Simulation summary

- Ti3NbC2N2 (R3m), S(C) (next to 6 Ti), on 1 of 8 sublattice sites: SevenNet-l3i5 (machine-learned potential) substitutional energy -0.69 eV
- Pb4CdTe5 (C2/m), (100) surface plane, 11.6 Å thick film: HISS (remark: doubtful: it includes the strain energy of another functional's geometry) surface energy 0.36 J/m2